Crystal  Symmetry  System  Functional  Os isomer shift relative to a ¹⁸⁹Ir source [mm/s]  Os quadrupole interaction eQV_zz [mm/s]  Electric field gradient Vzz at Os [×10²¹ V/m²]  Asymmetry parameter η of the Os EFG tensor
LuNiOsSi2  I-4m2  189Os Mössbauer spectrum  r2SCAN  -0.19  -5.05  -7.09  0.00